DFT results

| Compound | Symmetry | Case | Functional | Mean initial-state Rb 3d5/2 core-level binding energy [eV] | Largest initial-state Rb 3d5/2 core-level shift between any two sites [eV] |
|---|---|---|---|---|---|
| elpasolite Rb2KGaF6 | Fm-3m | element: Rb | r²SCAN, initial state alone | 105.39 | 0.00 |